Simulation summary

With PBEsol, we obtain for Cu₂Nd₂Mg (P4/mbm) (-0.8% equibiaxial strain in (001)) a magnetization M of 1.49 μB per atom.